First-principles data

compound; symmetry; case; method; remark; lattice strain perpendicular to the (001) planes [%]
CuAu-ordered InGaSb2; P-4m2; +1% biaxial strain in the (001) plane; DFT (LDA); -; -1.060
Sr2TiSnO6; I4/m; -1.2% biaxial strain in the (001) plane; DFT-PBE; -; 0.901
Ti4NbN5; I4/m; -3% biaxial strain in the (001) plane; DFT-r2SCAN; -; 1.293
tetragonal MgCdPb₂O₄; I4mm, no. 107; +0.8% biaxial strain in the (001) plane; r2SCAN+rVV10; -; -0.929
tetragonal HfNi₂Si₂; I4/mmm, no. 139; +0.8% biaxial strain in the (001) plane; DFT-PBE; -; -0.832
tetragonal HfZr₄O₁₀; I4/mmm, no. 139; -2.25% biaxial strain in the (001) plane; DFT-PBEsol; -; 0.936
tetragonal Pb₄C₃Ge; P-4m2, no. 115; -1.5% biaxial strain in the (001) plane; DFT-PBEsol; -; 1.869
tetragonal Cs₂HgF₄; I4/mmm, no. 139; +1.5% biaxial strain in the (001) plane; DFT (LDA); -; -1.254
Sc3P2; P4/m; -1% biaxial strain in the (001) plane; DFT-PBE; -; 0.746
Sn2GeSi; P-4m2; +0.5% biaxial strain in the (001) plane; DFT-PBEsol; -; -0.500
tetragonal TiWZn₆; P4/mmm, no. 123; +3% biaxial strain in the (001) plane; DFT (LDA); -; -2.913
tetragonal Ba₄Zr₃SnO₁₂; P4/mmm, no. 123; +1% biaxial strain in the (001) plane; DFT-PBEsol; -; -0.516
tetragonal GeSiS₄; I-4, no. 82; -1% biaxial strain in the (001) plane; DFT-PBEsol; -; 1.102
δ′-Ti₂N; I4₁/amd, no. 141; +3% biaxial strain in the (001) plane; DFT-PBEsol; -; -1.862
tetragonal MnCuCd₂; P4/mmm, no. 123; -1.2% biaxial strain in the (001) plane; DFT-PBE; -; 2.345
tetragonal RbCuAlN₂; P-4m2, no. 115; -1% biaxial strain in the (001) plane; DFT-PBE; doubtful; 0.561
tetragonal MnFeAs; P4/nmm, no. 129; +0.5% biaxial strain in the (001) plane; DFT-PBEsol; -; -0.313
tetragonal SrCaTi₂O₆; I-42m, no. 121; -1.5% biaxial strain in the (001) plane; DFT-PBEsol; -; 1.061
tetragonal HgBr₂; P4₂/nmc, no. 137; -2% biaxial strain in the (001) plane; r2SCAN+D3(BJ); -; 3.388
tetragonal LiBeP; P4/nmm, no. 129; +1.5% biaxial strain in the (001) plane; DFT-PBE; -; -0.638
MgLa2O4; I4/mmm; +1.6% biaxial strain in the (001) plane; DFT-r2SCAN; -; -1.127
tetragonal SrAg₂Si₂; I4/mmm, no. 139; -2% biaxial strain in the (001) plane; DFT-PBEsol; -; 1.731
stannite-type Cu₂HgSiTe₄; -; -2.4% biaxial strain in the (001) plane; DFT-PBEsol; -; 3.051
tetragonal Ba₂HfRuO₆; P4/mmm, no. 123; +1.6% biaxial strain in the (001) plane; DFT-r2SCAN; not the ground state; -1.080